Calculated properties

At the DFT (r2SCAN) level, hydrogen interstitial (H_i) in low-density amorphous InGaZnO4, density 4.75 g/cc (realization no. 2 of the 168-atom cell, electron chemical potential at the CBM, atomic reference ½H2) (remark: a learned potential made the glass; not checked against measurements; includes a lasting rearrangement of the glass) shows a formation energy of a hydroxyl with two nearby trapped electrons at the most stable site in charge state -1 of -0.44 eV. At the DFT (r2SCAN) level, interstitial H in a non-crystalline In-Ga-Zn mixed oxide (In:Ga:Zn = 1:1:2 by moles of metal) (realization no. 8 of the 162-atom cell, electron chemical potential at the CBM, atomic reference ½H2) (remark: a learned potential made the glass; not checked against measurements; the trap may ionise in a larger cell; includes a lasting rearrangement of the glass) shows a formation energy of a hydroxyl with two nearby trapped electrons at the most stable site in charge state -1 of -0.05 eV. According to hybrid DFT (HSE06), H_i in a-In-Ga-O (In:Ga = 1:1) (realization no. 2 of the 180-atom cell, electron chemical potential at the CBM, atomic reference ½H2) (remark: a learned potential made the glass; not checked against measurements) has a formation energy at the most stable site in charge state +1 of -1.12 eV and a formation energy of the charge -1 defect at its most stable site, with only hydrides counted in the -1 state of 1.02 eV. According to hybrid DFT (HSE06), O-site vacancy in 5:1 Ga:Zn amorphous oxide (cation atomic ratio) (realization no. 3 of the 174-atom cell, electron chemical potential at the CBM, atomic reference ½O2) (remark: a learned potential made the glass; not checked against measurements; corrected for the glass's own relaxation) has a formation energy at the most stable site in charge state +2 of 3.14 eV.